First-principles data

r2SCAN ΔSCF on r2SCAN+rVV10 geometries gives a C atom (in C2H6N; bonded to 3 H and N; one of 2 alike) of the adsorbed product of the step Ti(NMe2)4 → Ti(NMe2)3* + NMe2* on (110) surface of molybdenum with a 2×1 superstructure of oxygen in threefold hollows at half-monolayer coverage (adsorption density 0.89 nm⁻²) (remark: its lab check passed, but had no case like this; the product may have lower forms) an EB(C 1s) (EF = 0, calibrated to one experimental line) of 285.24 eV.
DFT-r2SCAN predicts that a Zn atom (with a share of the trapped electrons; neighbours O at 2.01, 2.01 and 2.22 Å; nearest metal Ga at 2.48 Å; 3.75 Å from the defect) at interstitial H (charge -1; as a hydroxyl; nearest metals Ga at 2.4 Å, Ga at 2.5 Å, Zn at 2.8 Å, Ga at 2.9 Å and Ga at 3.1 Å) in amorphous InGaZnO4 (a-InGaZnO4) (remark: a learned potential made the glass; metals trap two of the electrons, and in HSE06 such forms are almost never as stable as charge +1) has a Δns in the atomic sphere relative to the same atom without the defect of 0.07.
r2SCAN+rVV10 predicts that a freestanding HfO2 membrane with (111) faces and 8 cation layers, derived from the polar oIII polymorph (Pca2_1) (polar direction c, 45 Å² surface cell with 1 F⁻ attached to the positive face and 1 O exchanged for F on the negative face) (remark: not checked against measurements) has a relative polar displacement (film center/bulk, along P_bulk) of 102 %, a modulus of the in-plane polar displacement uIP (cations relative to anions, slab centre) of 0.233 Å and a relative cation–anion displacement at the centre of the film (positive for cations shifted towards the positive surface) of 0.180 Å.
ωB97X-D3(BJ) predicts that gaseous Ru(CO)3(NH3) (name: amminetricarbonylruthenium) has a θ_max(C–Ru–N) of 174 degrees.